DFT results

rev-vdW-DF2//r2SCAN+rVV10 predicts that the etch step (*O)3Si(SH) + H2O(g) → (*O)2Si(OH)(SH) + *OH (H2O breaking the Si-O back bond) on α-cristobalite SiO2(101) surface with 4.9 single silanols/nm² (cell area 1.63 nm²) (remark: r2SCAN+rVV10 missed its lab check on barriers) has an E_act (adsorbed reactants → TS) of 1.87 eV.